Q: What does r²SCAN+SOC give for NaVNH3O3 (space group P6_3)?
A: The hole-band spin splitting is 0.00 meV and the conduction-electron spin splitting is 1 meV.